TiN [Pm-3m, #221] by RPA@PBEsol (remark: doubtful: it includes the strain energy of another functional's geometry) -> energy relative to the WC type structure 729.9 meV/atom
MoC [P6_3/mmc, #194] by RPA@r²SCAN -> energy relative to the WC type structure 262.3 meV/atom